Computed values

InGa2AlSb4 (space group Pmm2) was studied in PBEsol, where its lattice constant a equals 4.396 Å, its lattice constant b equals 4.400 Å, its lattice constant c equals 12.46 Å, its density equals 5.291 g/cm³ and its mean distance to the nearest neighbour equals 2.678 Å.
orthorhombic AlB5N4P2 (space group Amm2) was studied in r2SCAN+D3(BJ), where its lattice constant a equals 5.900 Å, its lattice constant b equals 2.781 Å, its lattice constant c equals 17.37 Å, its density equals 2.320 g/cm³ and its mean distance to the nearest neighbour equals 1.560 Å.